According to r²SCAN+D3(BJ), WTa2S2Se4 [Cm] has a mean distance from the Ta site to its 6 nearest neighbours of 2.538 Å.